Crystal, Case, Functional, Remark, Relative enthalpy at 298 K (vs. separated reactants) [kJ mol⁻¹]
the reactant complex of the gas-phase abstraction Nb(CH3)3Cl2 + Cl → Nb(CH2)(CH3)2Cl2 + HCl, doublet, PW6B95-D3(BJ)//ωB97X-D3(BJ), not checked against measurements, -50.1
ZrCl4·(CH3)3CNH2 adduct preceding gas-phase protolysis to Zr((CH3)3CNH)Cl3 and HCl, singlet, r²SCAN-D4//ωB97X-D3(BJ), not checked against measurements, -90.1
post-reaction complex for the gas-phase ligand metathesis Ti(CH3)Cl3 + Zn(C2H5)2 → Ti(C2H5)(CH3)Cl2 + Zn(C2H5)Cl, singlet, PW6B95-D3(BJ)//ωB97X-D3(BJ), not checked against measurements, -48.5
initial complex of NbH3Cl2 with AlH3 on the gas-phase ligand-exchange pathway to NbH4Cl + AlH2Cl, singlet, PBE0-D3(BJ)//ωB97X-D3(BJ), not checked against measurements, -145.6
post-reaction complex for the gas-phase ligand metathesis Ti(CH3)2F2 + Al(CH3)3 → Ti(CH3)3F + Al(CH3)2F, singlet, ωB97M-V//ωB97X-D3(BJ), not checked against measurements, -100.1
Ti(CH3)Cl3···O pre-reaction complex for gas-phase abstraction leading to Ti(CH2)Cl3 + OH, triplet, r²SCAN-D4//ωB97X-D3(BJ), not checked against measurements, -173.4
product complex of the gas-phase ligand exchange SiF4 + Al(N(CH3)2)3 → SiF3N(CH3)2 + Al(N(CH3)2)2F, singlet, PW6B95-D3(BJ)//ωB97X-D3(BJ), not checked against measurements, -150.4
the product complex of the gas-phase ligand exchange NiCl2 + Al(C2H5)3 → Ni(C2H5)Cl + Al(C2H5)2Cl, triplet, PBE0-D3(BJ)//ωB97X-D3(BJ), not checked against measurements, -176.4